With PBEsol ΔSCF on r2SCAN+rVV10 geometries, we obtain for a C atom (in C4H10AlO; bonded to H, O and 2 C) of the adsorbed product of the step O-H* + AlMe2(OiPr) → O-AlMe(OiPr)* + CH4 on hydroxylated α-cristobalite SiO₂(101) (single silanols, 4.9 OH/nm²) (areal coverage of 0.61 per square nanometer) (remark: its lab check passed, but had no case like this; the product may have lower forms) a C 1s BE (vs. E_vac of the adsorbate-free surface, one-point calibration to experiment) of 291.74 eV.